With PET-OMat-S (machine-learned potential), we obtain for ordered MnSe0.5Te0.5 (P-6m2) ((0001) biaxial strain, ε = +2.4%) an average volume per atom of 21.8 Å^3/atom.
Calculations on Ta3WSi2 (C2) with GGA-PBE yield an average volume per atom of 15.9 Å^3/atom.
With GGA-PBEsol, we obtain for Co2Cu (P-3m1) ((0001) biaxial strain, ε = +1%) an average volume per atom of 10.9 Å^3/atom.
Calculations on Al3P2As (Imm2) with GGA-PBE yield an average volume per atom of 21.7 Å^3/atom.
Calculations on cadmium indium selenide (I-42m) ((001) biaxial strain, ε = +1.2%) with GGA-PBEsol yield an average volume per atom of 28.3 Å^3/atom.
Calculations on ordered PbTe0.75Se0.25 (Pm-3m) (-1% [110] uniaxial strain) with GGA-PBEsol yield an average volume per atom of 31.9 Å^3/atom.
With r²SCAN, we obtain for Fe3TeO6 (R3) an average volume per atom of 11.2 Å^3/atom.
Calculations on CaHfNi2C2 (P-4m2) with DFT-LDA yield an average volume per atom of 13.6 Å^3/atom.